First-principles data

HSE06 predicts that the cadmium mercury selenide Cd2HgSe3 [Cc] has an average bond length from Hg to its 4 closest atoms of 2.675 angstrom.
SevenNet-l3i5 (machine-learned potential) predicts that Hg5SSeTe3 [R3m] (-2% uniaxial strain along [0001]) (remark: without LO-TO splitting) has a highest phonon wavenumber at q = 0 (without LO–TO splitting) of 222 cm⁻¹.
PBEsol gives ordered Ta0.6Nb0.4 [I4/mmm] a frequency of the lowest Γ-point optical mode (negative values denote imaginary frequencies) of 63.35 cm⁻¹, a basal-plane ρ_e-ph at 300 K of 15.07 μΩ-cm, a phonon contribution to the c-axis resistivity at 300 K of 16.63 μΩ-cm, an electron-phonon interaction constant lambda of 1.051 and a mean free path l_e of conduction electrons at 300 K of 3.028 nm.
HSE06 gives the tin oxide SnO [Pmn2_1] (-1% (001) biaxial strain) a computed minimum direct band gap of 2.651 eV. In the lab, unstrained SnO (P4/nmm) shows a smallest direct gap of 2.5 eV.